Cu3Y2Si (Fmmm), V_{Cu}^{×} center (site 1 of 2), 36-atom cell, chemical potentials of the pure elements by r2SCAN+SOC (remark: doubtful: it includes the strain energy of another functional's geometry) -> energy of formation 1.02 eV
Nb3TiC2Ge2 (P3m1), neutral C interstitial, 32-atom cell, from the pure elements by HSE (remark: doubtful: it includes the strain energy of another functional's geometry) -> energy of formation 1.16 eV
Ga7InP2As6 (P1), Ga_{P}^{×} center (site 2 of 2), 32-atom cell, chemical potentials of the pure elements by LDA (remark: doubtful: it includes the strain energy of another functional's geometry) -> energy of formation 1.77 eV
PdTa (P4/mmm), V_{Pd}^{×} center, in the tantalum-rich limit, using a cell of 32 atoms by PET-OMat-S (machine-learned potential) -> energy of formation 2.22 eV
Sn2Ge3 (I41), neutral Sn vacancy, 30-atom cell, Sn-rich by r²SCAN -> energy of formation 2.38 eV
In2Ga2N3As (Cm), neutral F interstitial, 32-atom cell, from the pure elements by r2SCAN+SOC (remark: doubtful: it includes the strain energy of another functional's geometry) -> energy of formation -3.36 eV
CuCo3TaTi (R3m), Ti_{Ta}^{×} center, 24-atom cell, chemical potentials of the pure elements by r2SCAN+rVV10 -> energy of formation -0.20 eV
Si2C (I-4m2), V_{Si}^{×} center (next to 4 C), in the silicon-rich limit, using a cell of 54 atoms by AM05 (remark: doubtful: it includes the strain energy of another functional's geometry) -> energy of formation 3.27 eV
SnRhU (P-62m), V_{Sn}^{×} center, 27-atom cell, chemical potentials of the pure elements by r²SCAN (remark: doubtful: it includes the strain energy of another functional's geometry) -> energy of formation 2.63 eV
Zn3Au4MgBa2 (P-4m2), V_{Au}^{×} center (site 3 of 3), 30-atom cell, chemical potentials of the pure elements by r²SCAN -> energy of formation 1.75 eV
scheelite-type YVO4 (I41/a), neutral O vacancy, 24-atom cell, from the pure elements by r²SCAN -> energy of formation 5.30 eV
YScTl2Te4 (P2/m), neutral Y vacancy, 32-atom cell, from the pure elements by OFR2 (remark: doubtful: it includes the strain energy of another functional's geometry) -> energy of formation 5.91 eV
Al6PtBa (P4/mmm), V_{Ba}^{×} center, 32-atom cell, chemical potentials of the pure elements by HSE (remark: doubtful: it includes the strain energy of another functional's geometry) -> energy of formation 3.26 eV
AlCu2Ni (I-4m2), V_{Cu}^{×} center (site 1 of 2), 32-atom cell, chemical potentials of the pure elements by HSE (remark: doubtful: it includes the strain energy of another functional's geometry) -> energy of formation 1.04 eV
Pt2Ti2GeSi (R3m), Pt_{Si}^{×} center (site 1 of 2), 48-atom cell, chemical potentials of the pure elements by HSE (remark: doubtful: it includes the strain energy of another functional's geometry) -> energy of formation 2.88 eV
MoGeSi (P4/nmm), Ge_{Si}^{×} center, 24-atom cell, chemical potentials of the pure elements by MACE-MPA-0 (machine-learned potential) -> energy of formation 0.68 eV
Co7NiB8 (Pm), neutral B vacancy (site 3 of 8), 32-atom cell, from the pure elements by HSE (remark: doubtful: it includes the strain energy of another functional's geometry) -> energy of formation 1.36 eV
Zn3Rh2La (P6/mmm), La_{Rh}^{×} center, 36-atom cell, chemical potentials of the pure elements by r²SCAN -> energy of formation 2.26 eV
Fe3CoPd2Ni6 (Pm), neutral Co-on-Pd antisite (next to 4 Fe, 6 Ni and 2 Pd), 24-atom cell, from the pure elements by r2SCAN+rVV10 (remark: doubtful: it includes the strain energy of another functional's geometry) -> energy of formation 0.15 eV
Ga3BaSi (I4mm), V_{Si}^{×} center, 45-atom cell, chemical potentials of the pure elements by r²SCAN -> energy of formation 1.24 eV
Rh4TiMg3 (R-3m), Rh_{Ti}^{×} center, 32-atom cell, chemical potentials of the pure elements by TM (remark: doubtful: it includes the strain energy of another functional's geometry) -> energy of formation 2.99 eV
ZnAg2La (R-3m), V_{Zn}^{×} center, 32-atom cell, chemical potentials of the pure elements by vdW-DF-cx (remark: doubtful: it includes the strain energy of another functional's geometry) -> energy of formation 1.42 eV
W2BiAgO8 (I-4), Li_{i}^{×} center, 24-atom cell, chemical potentials of the pure elements by GGA-PBEsol (remark: doubtful: the cell isn't fully relaxed) -> energy of formation -0.68 eV
MoTa5Hf2C6 (P1), V_{Hf}^{×} center (site 1 of 2), 28-atom cell, chemical potentials of the pure elements by HSE (remark: doubtful: it includes the strain energy of another functional's geometry) -> energy of formation 4.91 eV
Ti3Pt2Ga (P4/mmm), neutral Pt vacancy, 24-atom cell, from the pure elements by HSE (remark: doubtful: it includes the strain energy of another functional's geometry) -> energy of formation 3.52 eV
WTaSe3Te (P-6m2), V_{Se}^{×} center (site 3 of 3), 36-atom cell, chemical potentials of the pure elements by rev-vdW-DF2 -> energy of formation 3.63 eV
SnCuPd2 (P4/mmm), V_{Sn}^{×} center, 32-atom cell, chemical potentials of the pure elements by MACE-MPA-0 (machine-learned potential) -> energy of formation 1.68 eV
AuLa2Ge (P2_1/m), Ar_{i}^{×} center, 32-atom cell, chemical potentials of the pure elements by MACE-MPA-0 (machine-learned potential) -> energy of formation -0.33 eV
Au4GeP10 (R3m), P_{Au}^{×} center (4-fold site), 30-atom cell, chemical potentials of the pure elements by r²SCAN -> energy of formation 3.46 eV
GaCu4Ge (C2/m), V_{Ga}^{×} center, 24-atom cell, chemical potentials of the pure elements by MACE-MPA-0 (machine-learned potential) -> energy of formation 1.21 eV
Ir3Si7 (Im-3m), neutral Si vacancy (next to 4 Ir), 40-atom cell, Ir-rich by r²SCAN -> energy of formation 0.18 eV
ZnSbI (Cmcm), I_{Zn}^{×} center, 30-atom cell, chemical potentials of the pure elements by r2SCAN+D4 -> energy of formation 1.81 eV